Computed values

Crystal, Symmetry, Case, Theory, Surface formation energy [J m-2]
AuSb, Fm-3m, "(110) surface, 10.0 Å film", r2SCAN, 0.69
(101) RuNi₂Ga₃ surface, P4/mmm, 8.4 Å film, r2SCAN+rVV10, 2.27